With r²SCAN, we obtain for Zn7BeTeSe7 (P1) a total magnetic moment per atom of 0.00 μB/atom. With r²SCAN, we obtain for Fe₃Ga₂ (R3̄m, no. 166) a heat of formation of -0.06 eV/atom. With r²SCAN+rVV10, we obtain for Mg7MoInSn7Sb16 (P1) a site magnetic moment (max.) of 2.04 μB, a magnetic polarization J of 0.03 T, an unsigned degree of spin polarisation at EF of 95 % and a magnetic energy difference ΔE = E_other − EFM (lowest-energy other order) of 9 meV per magnetic atom. Calculations on WC-type ZrSe with r²SCAN yield a B0 of 126 GPa. With r²SCAN, we obtain for the (10-11) surface of Sc2TiCO2 (P63/mmc) a specific surface energy of 1.68 J/m². With the study of adsorption in HSE06+D4 (starting from r²SCAN's structures), we obtain for a (101̄0) slab of 2H-BaMnO₃ (P6₃/mmc, no. 194) a H adsorption energy (HSE06+D4) of -0.52 eV. With r²SCAN, we obtain for ReOsSi₂P (Pbcn, no. 60) a total magnetic moment per atom of 0.00 μB/atom. Calculations on a (101̄0) slab of NiAs-type ScTe (P6₃/mmc, no. 194) with r²SCAN yield a r2SCAN energy change on adsorption of NH₃ without dissociation of -1.07 eV. With HSE, we obtain for MgAs₂O₆ (Pbcn, no. 60) a calculated bandgap of 5.22 eV. With LDA, we obtain for a (0001) slab of Zr₂W₃Re (R3̄m, no. 166) a specific surface energy of 3.43 J/m². With HSE, we obtain for HgCd₂O₃ (R3̄m, no. 166) a calculated bandgap of 1.31 eV. Calculations on Pt₃In₅ (I4/m, no. 87) with r²SCAN yield a total magnetic moment per atom of 0.00 μB/atom. Calculations on Si3O6S (P1) with the study of doping limits (r²SCAN, against HSE06's band edges) yield an n-type Fermi-level pinning position below the conduction band edge of 0.54 eV. With r²SCAN+rVV10, we obtain for SrLaMgFeO₆ (Cm, no. 8) a ρ_calc of 5.91 g/cm^3, an E_hull (compound itself excluded from the hull) of -46 meV atom⁻¹ and an atomisation energy per atom of 5.79 eV/atom. With r²SCANh, we obtain for Zn₂₀Al₁₉Sb₃As₂₀S₁₈ (Cm, no. 8) a total magnetic moment per atom of 0.00 μB/atom. Calculations on Ga₁₃Al₁₄Ge₂As₂₇ (R3, no. 146) with HSEsol yield a V/N of 22.4 Å3/atom. Calculations on Hf₁₄Os₂₀CuGa₁₁ (I4̄, no. 82) (treated as non-magnetic) with r²SCAN yield a ρ_calc of 16.12 g/cm^3 and an atomisation energy per atom of 6.72 eV/atom. With r²SCAN+rVV10, we obtain for GeNb₃S₆ (P6₃22, no. 182) a heat of formation of -1.14 eV/atom. Calculations on an interstitial H atom in Ba₄SiSb₄ (P4₂/nmc, no. 137) with r²SCAN, against HSE06's band edges yield a depth of the donor charge transition level from the CBM of 0.36 eV, an acceptor level above the VBM of 0.17 eV, a deepest defect level measured from the nearest band edge of 0.17 eV and a ΔE_form(H_i, q = +1) at the VBM of 0.78 eV. Calculations on Lu6Sc5AlO18 (Cm) with r²SCAN0 yield a total magnetic moment per atom of 0.00 μB/atom. With r²SCAN+rVV10, we obtain for LaNd₃Ag₄Cl₁₆ (P4̄, no. 81) a ρ_calc of 4.25 g/cm^3 and an E_hull (compound itself excluded from the hull) of 39 meV atom⁻¹. Calculations on a (112̄0) slab of La₂Si (P6̄2m, no. 189) with r²SCAN yield a specific surface energy of 0.83 J/m². With r²SCAN, we obtain for Zr₄CN₃ (Pm3̄m, no. 221) a modulus of rigidity (G) of 172 GPa and an elastic modulus (E) of 421 GPa. With r²SCAN, we obtain for Ta5Sn2C4 (R-3m) a ρ_calc of 13.00 g/cm^3, an atomisation energy per atom of 7.43 eV/atom and a total density of states (TDOS) at EF of 0.349 per eV per atom.